Simulation summary

Calculations on BaHCl2 (space group #10) with DFT (PBEsol) yield a volume of 24 Å³ per atom. Calculations on SrS3 (space group P-421m) with r2SCAN+D3(BJ) yield a volume of 22 Å³ per atom.